Relaxed structures from a DFT study of a regular Si-Si bond near the interface of SiO2 on relaxed Si0.25Ge0.75(001)

They can include metastable forms and reference structures, such as a clean host or a free molecule. Learned potentials proposed many of the starting structures, and made any amorphous part.

A reaction's end (Ge70H7NO72Si66), relaxed in r2SCAN:
216
Lattice="11.2212 0 0 0 11.2212 0 0.0683 0.5976 30.4881" pbc="T T T"
O 3.47 0.113 0.342
O 11.206 0.409 0.42
Si 7.171 7.11 0.401
Ge 1.608 7.382 0.449
Ge 6.64 1.115 0.492
Si 4.476 4.609 0.679
H 5.446 5.762 0.719
O 4.989 9.386 0.728
Si 10.146 10.45 0.812
Si 0.995 1.611 0.882
Si 9.626 4.484 0.889
Si 2.768 0.466 1.825
Si 5.707 8.368 1.807
Ge 5.66 2.923 1.889
Ge 2.738 5.748 1.883
Ge 0.111 8.68 1.934
Ge 8.323 0.149 2.017
Ge 8.375 5.965 2.149
Ge 10.995 3.074 2.173
Ge 4.187 7.195 3.288
Ge 7.005 9.804 3.339
Ge 1.589 10.07 3.281
Ge 4.205 1.62 3.35
Ge 1.379 4.406 3.418
Ge 7.021 4.362 3.404
Ge 9.906 7.315 3.434
Ge 9.653 1.59 3.516
Ge 5.596 0.106 4.71
Ge 0.017 0.151 4.731
Si 2.876 8.638 4.729
Si 2.823 3.011 4.766
Ge 5.546 5.756 4.756
Ge 11.229 5.827 4.836
Si 8.473 8.626 4.82
Si 8.381 3.04 4.885
Ge 1.42 1.6 6.128
Ge 7.043 7.178 6.123
Si 4.215 9.979 6.143
Ge 6.986 1.568 6.153
Si 4.172 4.378 6.168
Si 9.815 4.401 6.191
Ge 1.459 7.265 6.15
Si 9.842 10.001 6.166
Ge 2.827 0.158 7.539
Ge 8.453 0.181 7.545
Ge 11.225 3 7.549
Ge 5.621 8.606 7.527
Ge 5.57 2.98 7.558
Ge 2.821 5.799 7.557
Ge 8.424 5.776 7.577
Ge 11.224 8.622 7.574
Ge 4.186 1.585 9.003
Ge 9.832 1.593 8.989
Ge 7.03 4.346 8.992
Ge 1.423 4.378 8.983
Ge 4.221 7.212 8.978
Ge 9.808 7.208 8.999
Ge 1.439 9.987 9.008
Ge 7.044 9.987 8.966
Si 2.825 3.007 10.386
Si 8.456 2.98 10.381
Ge 5.596 5.765 10.383
Ge 11.201 5.751 10.394
Si 2.846 8.595 10.391
Si 8.416 8.613 10.376
Ge 5.625 11.386 10.394
Ge 11.232 11.391 10.415
Si 9.794 9.971 11.735
Ge 1.452 1.624 11.795
Ge 7.071 1.605 11.786
Si 9.81 4.337 11.774
Si 4.196 4.373 11.764
Ge 1.44 7.162 11.754
Ge 7.019 7.199 11.761
Si 4.229 9.97 11.754
Ge 8.412 5.735 13.134
Ge 11.169 8.551 13.084
Ge 2.896 11.395 13.147
Ge 11.23 3.015 13.216
Ge 5.642 3.059 13.157
Ge 2.813 5.719 13.205
Ge 5.575 8.577 13.187
Ge 8.472 11.37 13.183
Ge 1.383 9.962 14.416
Ge 9.827 7.088 14.549
Ge 4.331 1.609 14.579
Ge 9.835 1.602 14.634
Ge 4.134 7.186 14.636
Ge 7.077 9.919 14.577
Ge 1.438 4.342 14.73
Ge 6.991 4.467 14.675
Si 8.499 8.521 15.928
Si 2.655 8.595 15.914
Si 2.874 2.87 16.05
Si 8.42 3.024 15.981
Ge 0.077 11.347 15.958
Ge 5.751 11.365 15.995
Ge 11.232 5.817 16.135
Ge 5.562 5.92 16.148
Ge 3.767 10.366 17.031
Si 2.037 0.856 17.135
Si 10.305 9.501 17.1
Si 7.218 1.545 17.333
Si 0.832 7.83 17.259
Si 4.268 4.287 17.383
Si 7.063 7.384 17.442
Ge 9.896 4.205 17.489
H 10.919 3.159 17.959
O 8.436 0.897 18.265
O 7.744 6.273 18.409
Si 5.553 2.655 18.54
O 3.317 5.071 18.517
O 6.502 8.547 18.477
H 3.973 10.004 18.498
O 9.876 9.911 18.641
O 1.867 0.797 18.798
O 1.026 7.702 18.909
O 4.375 1.596 18.992
Si 8.889 5.495 19.243
Si 9.016 11.076 19.362
Si 2.938 1.576 19.735
O 0.908 5.213 19.656
Si 2.398 4.617 19.774
O 9.957 6.599 19.792
O 2.291 3.034 19.866
O 6.239 3.176 19.912
Si 0.339 6.696 19.979
Si 6.667 9.168 19.968
O 7.707 10.4 20.042
O 10.002 0.595 20.437
O 8.167 4.819 20.54
O 5.22 9.691 20.51
Si 6.713 4.261 20.991
O 5.598 5.432 21.033
O 7.177 8.03 21.024
O 3.19 0.985 21.203
O 2.998 5.114 21.179
O 3.983 7.502 21.273
O 0.697 7.135 21.488
Si 4.241 5.97 21.711
Si 4.429 8.982 21.744
Si 10.57 11.43 21.916
O 10.073 9.906 22.12
O 3.124 9.805 22.197
O 0.954 11.438 22.207
O 6.806 3.487 22.393
Si 2.565 11.321 22.391
Si 6.955 8.005 22.634
O 5.543 8.778 22.935
O 9.869 1.19 22.985
Si 0.534 6.879 23.072
O 6.921 6.482 23.163
O 4.255 5.82 23.322
O 11.07 5.454 23.397
O 8.158 8.705 23.418
Si 9.698 9.134 23.479
O 10.758 7.963 23.711
O 3.131 0.59 23.829
O 1.959 6.984 23.816
Si 6.549 3.04 23.917
O 5.147 2.269 24.111
O 9.738 3.457 24.199
O 7.666 1.942 24.315
Si 9.279 1.934 24.286
Si 3.218 6.241 24.496
Si 10.123 4.948 24.606
Si 7.206 5.917 24.66
O 9.797 10.103 24.731
O 6.621 4.407 24.805
O 8.81 5.867 24.825
Si 4.093 1.335 24.905
O 2.761 4.901 25.264
O 3.933 7.264 25.519
O 9.794 1.258 25.669
O 6.552 6.966 25.72
O 3.142 2.328 25.753
O 10.919 4.943 26
Si 10.286 10.969 25.962
O 4.839 11.549 25.961
O 0.678 10.943 26.102
Si 3.179 3.812 26.376
Si 5.212 7.513 26.482
O 5.232 9.089 26.888
O 4.631 4.152 26.992
Si 4.556 10.536 27.221
O 9.661 10.299 27.301
O 2.947 10.429 27.306
Si 1.496 11.063 27.499
O 2.167 3.857 27.612
Si 10.664 4.981 27.587
O 5.084 6.614 27.827
O 9.127 5.379 27.938
O 1.42 1.37 27.983
O 0.459 6.127 28.147
O 10.955 3.509 28.23
Si 5.194 5.038 28.217
O 6.71 4.493 28.42
Si 1.219 2.889 28.469
O 0.741 10.148 28.602
Si 10.384 9.793 28.658
O 5.029 11.075 28.7
O 10.286 8.2 28.907
H 7.94 8.851 28.965
Si 8.002 5.19 29.094
Si 0.125 7.06 29.435
O 4.335 4.83 29.577
H 7.379 2.211 29.707
O 7.422 6.567 29.695
N 7.455 9.016 29.832
O 9.656 10.601 29.836
O 1.603 2.978 30.029
H 7.472 9.986 30.089
O 8.671 4.329 30.311
Si 4.981 11.342 30.33
H 2.75 8.929 30.413
O 10.632 6.053 30.472

A reaction's end (Ge70H7NO72Si66), relaxed in HSE06:
216
Lattice="11.2212 0 0 0 11.2212 0 0.0683 0.5976 30.4881" pbc="T T T"
O 10.556 5.575 0.134
H 2.337 8.704 0.248
O 11.13 0.305 0.406
Ge 6.658 1.238 0.502
O 5.502 9.403 0.547
O 3.593 11.094 0.458
Ge 1.517 7.481 0.639
Si 4.779 4.885 0.704
Si 0.975 1.477 0.806
Si 6.687 6.392 0.772
Si 9.643 4.497 0.929
Si 10.039 10.395 0.86
Si 2.76 0.363 1.814
Si 5.941 8.41 1.774
Ge 5.625 2.978 1.925
Ge 2.889 5.87 1.894
Ge 8.309 0.238 2.044
Ge 11.077 3.041 2.12
Ge 11.184 8.666 2.082
Ge 8.307 5.743 2.363
Ge 4.154 1.613 3.33
Ge 4.306 7.301 3.3
Ge 1.553 10.039 3.333
Ge 1.461 4.43 3.35
Ge 7.071 9.855 3.379
Ge 9.709 1.618 3.529
Ge 9.795 7.269 3.519
Ge 6.98 4.194 3.604
Ge 5.574 0.107 4.705
Ge 0.028 0.158 4.768
Si 2.822 3.019 4.77
Ge 0.023 5.789 4.809
Ge 5.558 5.765 4.805
Si 2.903 8.643 4.758
Si 8.45 8.634 4.904
Si 8.425 2.954 4.999
Ge 1.47 7.237 6.14
Ge 6.99 1.5 6.205
Ge 1.425 1.617 6.151
Si 4.168 4.376 6.185
Si 9.844 4.391 6.221
Ge 7.029 7.183 6.186
Si 4.214 9.993 6.17
Si 9.859 10 6.204
Ge 2.835 0.176 7.559
Ge 5.585 2.976 7.564
Ge 11.236 2.997 7.588
Ge 2.814 5.782 7.577
Ge 8.449 5.779 7.597
Ge 0.03 8.608 7.581
Ge 5.605 8.612 7.566
Ge 8.456 11.36 7.601
Ge 4.2 1.593 9.022
Ge 9.834 1.587 9.012
Ge 7.045 4.343 9
Ge 1.43 4.371 9.018
Ge 4.208 7.206 8.996
Ge 9.827 7.209 9.019
Ge 1.453 9.986 9.018
Ge 7.044 9.962 9.013
Si 2.838 3.006 10.409
Si 8.464 2.981 10.396
Ge 5.604 5.763 10.387
Ge 11.209 5.751 10.415
Si 2.85 8.596 10.409
Si 8.428 8.598 10.405
Ge 5.632 11.389 10.414
Ge 11.242 11.385 10.427
Si 9.802 9.969 11.746
Ge 1.462 1.619 11.808
Ge 7.079 1.608 11.797
Si 9.816 4.337 11.786
Si 4.207 4.375 11.774
Ge 1.447 7.166 11.768
Ge 7.025 7.188 11.777
Si 4.236 9.969 11.765
Ge 8.419 5.73 13.149
Ge 11.177 8.553 13.092
Ge 11.24 3.018 13.222
Ge 5.652 3.062 13.163
Ge 2.824 5.723 13.209
Ge 5.584 8.579 13.195
Ge 2.908 11.392 13.159
Ge 8.482 11.373 13.186
Ge 1.391 9.963 14.422
Ge 4.344 1.609 14.584
Ge 9.841 1.606 14.635
Ge 9.836 7.095 14.551
Ge 4.136 7.193 14.641
Ge 7.089 9.924 14.579
Ge 1.449 4.348 14.731
Ge 6.996 4.463 14.683
Si 8.516 8.533 15.926
Si 2.658 8.601 15.921
Ge 0.088 11.356 15.949
Si 2.887 2.875 16.041
Si 8.429 3.023 15.983
Ge 5.764 11.369 15.999
Ge 11.238 5.823 16.13
Ge 5.568 5.922 16.14
Ge 3.772 10.377 17.026
Si 2.048 0.867 17.12
Si 10.316 9.522 17.104
Si 7.227 1.554 17.34
Si 0.829 7.838 17.255
Si 4.272 4.293 17.375
Si 7.071 7.39 17.414
Ge 9.908 4.208 17.479
H 10.926 3.16 17.957
O 8.432 0.925 18.297
O 7.758 6.285 18.376
O 6.502 8.563 18.426
Si 5.552 2.662 18.529
O 3.302 5.067 18.491
H 3.97 10.019 18.496
O 9.9 9.96 18.638
O 1.865 0.815 18.778
O 4.363 1.607 18.945
O 1.015 7.698 18.902
Si 8.885 5.498 19.219
Si 9.023 11.097 19.379
O 0.897 5.21 19.633
Si 2.941 1.585 19.712
Si 2.388 4.62 19.75
O 9.95 6.592 19.782
O 2.295 3.04 19.861
O 6.225 3.151 19.915
Si 6.669 9.167 19.921
Si 0.33 6.69 19.966
O 7.717 10.387 20.025
O 9.985 0.61 20.478
O 8.151 4.809 20.495
O 5.226 9.687 20.468
O 7.171 8.004 20.942
Si 6.706 4.253 20.971
O 5.579 5.41 20.997
O 2.982 5.137 21.145
O 3.223 0.99 21.169
O 3.99 7.509 21.257
O 0.68 7.13 21.473
Si 4.236 5.971 21.678
Si 4.452 8.986 21.715
Si 10.602 11.475 21.947
O 3.167 9.828 22.19
O 10.119 9.96 22.188
O 0.993 11.47 22.174
O 6.83 3.497 22.377
Si 2.6 11.343 22.369
Si 6.979 7.973 22.55
O 5.586 8.764 22.878
O 9.955 1.251 23.034
O 6.96 6.445 23.064
Si 0.535 6.878 23.057
O 4.249 5.799 23.283
O 8.194 8.652 23.311
O 11.065 5.459 23.383
Si 9.703 9.124 23.489
O 10.788 7.976 23.712
O 3.148 0.632 23.801
O 1.962 6.956 23.788
Si 6.587 3.063 23.906
O 5.24 2.209 24.092
O 7.779 2.072 24.334
Si 9.382 1.959 24.365
O 9.988 3.428 24.445
Si 3.256 6.289 24.464
Si 7.218 5.926 24.58
Si 10.195 4.989 24.66
O 6.567 4.449 24.77
O 8.806 5.796 24.787
O 9.662 10.015 24.798
Si 4.117 1.357 24.885
O 3.983 7.42 25.349
O 2.9 5.022 25.383
O 6.605 7.067 25.559
O 9.797 1.176 25.714
O 3.196 2.425 25.666
O 10.998 5.24 26.033
Si 10.216 10.871 26.006
O 4.776 11.57 25.975
O 0.607 10.744 26.114
Si 5.264 7.61 26.312
Si 3.259 3.84 26.413
O 5.283 9.162 26.781
O 4.694 4.061 27.119
Si 4.526 10.544 27.237
O 9.57 10.29 27.37
O 2.91 10.465 27.35
Si 1.423 11.027 27.488
O 2.199 3.836 27.608
Si 10.758 5.13 27.618
O 5.129 6.607 27.575
O 1.292 1.383 27.776
O 9.255 5.622 27.991
O 10.958 3.597 28.139
Si 5.306 5.116 28.168
O 6.857 4.709 28.346
O 0.602 6.135 28.331
Si 1.174 2.868 28.367
Si 10.298 9.773 28.713
O 0.636 10.243 28.671
O 5.081 11.169 28.656
O 10.322 8.176 28.896
H 3.594 7.612 29.034
Si 8.089 5.431 29.091
H 5.13 8.13 29.182
N 4.166 8.416 29.25
Si 0.153 7.116 29.547
O 4.566 5.08 29.61
H 7.451 2.379 29.766
O 7.501 6.815 29.757
O 1.547 2.814 29.931
O 9.493 10.409 29.953
H 3.986 8.702 30.194
O 8.678 4.485 30.284
Si 5.128 11.374 30.287

A reaction's end (Ge70H7NO72Si66), relaxed in HSE06:
216
Lattice="11.2212 0 0 0 11.2212 0 0.0683 0.5976 30.4881" pbc="T T T"
O 10.559 5.472 0.005
O 3.485 0.102 0.36
O 11.206 0.398 0.446
Si 7.182 7.106 0.422
Ge 6.645 1.114 0.497
Ge 1.612 7.383 0.466
Si 4.488 4.615 0.702
O 5.004 9.374 0.714
H 5.46 5.761 0.777
Si 10.149 10.439 0.827
Si 0.996 1.603 0.876
Si 9.628 4.487 0.897
Si 2.771 0.467 1.827
Si 5.71 8.366 1.806
Ge 5.662 2.915 1.9
Ge 2.741 5.749 1.897
Ge 8.324 0.147 2.024
Ge 0.115 8.674 1.952
Ge 11.005 3.073 2.174
Ge 8.377 5.96 2.168
Ge 4.19 7.199 3.295
Ge 7.005 9.801 3.344
Ge 1.593 10.074 3.289
Ge 4.202 1.621 3.361
Ge 1.383 4.404 3.427
Ge 7.02 4.355 3.414
Ge 9.908 7.315 3.448
Ge 9.656 1.591 3.518
Ge 5.596 0.104 4.713
Ge 0.019 0.153 4.734
Si 2.882 8.643 4.735
Si 2.825 3.013 4.776
Ge 0.011 5.825 4.843
Ge 5.548 5.757 4.761
Si 8.473 8.627 4.828
Si 8.386 3.039 4.891
Ge 1.422 1.601 6.134
Ge 7.045 7.178 6.128
Si 4.218 9.98 6.149
Ge 6.988 1.568 6.154
Si 4.175 4.38 6.172
Si 9.818 4.4 6.196
Ge 1.464 7.268 6.153
Si 9.844 10.004 6.168
Ge 2.83 0.16 7.542
Ge 8.456 0.182 7.546
Ge 5.624 8.607 7.53
Ge 5.573 2.982 7.559
Ge 11.227 3.002 7.553
Ge 2.824 5.802 7.56
Ge 8.428 5.777 7.58
Ge 11.226 8.625 7.575
Ge 4.188 1.589 9.006
Ge 9.835 1.596 8.992
Ge 7.033 4.348 8.994
Ge 1.427 4.38 8.986
Ge 4.223 7.215 8.981
Ge 9.81 7.211 9.002
Ge 1.442 9.989 9.01
Ge 7.048 9.989 8.967
Si 2.828 3.011 10.388
Si 8.46 2.984 10.382
Ge 5.599 5.768 10.383
Ge 11.204 5.755 10.394
Si 2.849 8.598 10.393
Si 8.419 8.616 10.378
Ge 5.629 11.389 10.394
Ge 11.236 11.395 10.417
Si 9.797 9.974 11.733
Ge 1.455 1.628 11.797
Ge 7.074 1.609 11.784
Si 9.812 4.342 11.771
Si 4.199 4.378 11.762
Ge 1.443 7.167 11.754
Ge 7.021 7.204 11.762
Si 4.232 9.974 11.752
Ge 8.416 5.739 13.133
Ge 11.171 8.556 13.081
Ge 2.902 11.398 13.146
Ge 11.232 3.023 13.214
Ge 5.646 3.064 13.152
Ge 2.818 5.724 13.203
Ge 5.576 8.583 13.188
Ge 8.476 11.374 13.178
Ge 1.388 9.966 14.413
Ge 9.829 7.097 14.546
Ge 4.335 1.614 14.574
Ge 9.836 1.608 14.629
Ge 4.133 7.194 14.639
Ge 7.081 9.925 14.573
Ge 1.44 4.351 14.726
Ge 6.994 4.47 14.672
Si 8.503 8.53 15.924
Si 2.652 8.602 15.917
Ge 0.084 11.356 15.944
Si 2.878 2.877 16.037
Si 8.423 3.027 15.978
Ge 5.755 11.374 15.989
Ge 11.232 5.825 16.128
Ge 5.569 5.923 16.141
Ge 3.767 10.379 17.023
Si 2.043 0.87 17.121
Si 10.309 9.515 17.09
Si 7.218 1.555 17.333
Si 0.824 7.838 17.257
Si 4.269 4.289 17.37
Si 7.071 7.384 17.434
Ge 9.908 4.204 17.479
H 10.931 3.156 17.947
O 8.423 0.915 18.28
O 7.768 6.274 18.386
Si 5.545 2.66 18.528
O 3.319 5.069 18.501
O 6.507 8.537 18.472
H 3.975 10.018 18.492
O 9.881 9.942 18.624
O 1.862 0.823 18.78
O 1.007 7.703 18.906
O 4.366 1.601 18.966
Si 8.893 5.487 19.232
Si 9.015 11.087 19.361
O 0.918 5.216 19.645
Si 2.937 1.587 19.721
Si 2.407 4.626 19.763
O 9.958 6.578 19.801
O 2.303 3.046 19.869
O 6.209 3.181 19.907
Si 0.337 6.691 19.978
Si 6.669 9.166 19.958
O 7.713 10.392 20.03
O 9.994 0.597 20.446
O 8.157 4.803 20.511
O 5.223 9.693 20.489
Si 6.708 4.252 20.983
O 7.172 8.036 21.02
O 5.603 5.427 21.053
O 3.194 0.991 21.184
O 3.008 5.135 21.16
O 4.003 7.513 21.28
O 0.694 7.124 21.487
Si 4.246 5.979 21.713
Si 4.439 8.998 21.733
Si 10.58 11.443 21.92
O 10.096 9.921 22.137
O 3.134 9.82 22.183
O 0.964 11.456 22.194
O 6.825 3.471 22.377
Si 2.574 11.334 22.377
Si 6.954 8.025 22.627
O 5.553 8.814 22.922
O 9.89 1.199 22.996
Si 0.527 6.876 23.071
O 6.908 6.509 23.165
O 4.234 5.827 23.321
O 11.059 5.456 23.397
O 8.163 8.72 23.398
Si 9.701 9.138 23.48
O 10.751 7.96 23.702
O 3.138 0.602 23.814
O 1.944 6.981 23.827
Si 6.562 3.037 23.902
O 5.177 2.241 24.091
O 9.793 3.446 24.243
Si 9.302 1.935 24.3
O 7.693 1.966 24.318
Si 3.209 6.25 24.501
Si 10.124 4.955 24.614
Si 7.191 5.92 24.65
O 6.598 4.413 24.775
O 8.791 5.845 24.81
O 9.784 10.081 24.75
Si 4.107 1.335 24.892
O 2.774 4.914 25.282
O 3.931 7.277 25.513
O 9.794 1.237 25.677
O 3.174 2.346 25.732
O 6.544 6.962 25.716
O 10.911 5.006 26.01
Si 10.282 10.95 25.971
O 4.833 11.545 25.957
O 0.673 10.914 26.099
Si 3.193 3.816 26.381
Si 5.209 7.517 26.478
O 5.231 9.091 26.886
O 4.633 4.153 27.017
Si 4.555 10.537 27.219
O 9.663 10.294 27.316
O 2.947 10.431 27.304
Si 1.493 11.054 27.49
O 2.17 3.839 27.605
Si 10.665 4.996 27.595
O 5.085 6.619 27.819
O 1.403 1.364 27.952
O 9.134 5.397 27.962
O 10.953 3.51 28.199
Si 5.204 5.05 28.228
O 0.472 6.117 28.177
Si 1.208 2.878 28.448
O 6.719 4.502 28.421
O 0.748 10.148 28.604
Si 10.395 9.789 28.667
O 5.025 11.076 28.698
O 10.304 8.198 28.907
H 7.965 8.823 28.984
Si 8.004 5.195 29.108
Si 0.131 7.06 29.452
O 4.36 4.86 29.597
H 7.382 2.217 29.712
O 7.402 6.554 29.725
O 9.672 10.59 29.849
N 7.49 9 29.852
O 1.581 2.953 30.009
H 7.508 9.97 30.1
O 8.678 4.332 30.317
Si 4.988 11.335 30.329
H 2.753 8.928 30.424
